## intermetallic KBa2Pd in #164
r2SCAN+rVV10 results
bulk elastic modulus: 9 GPa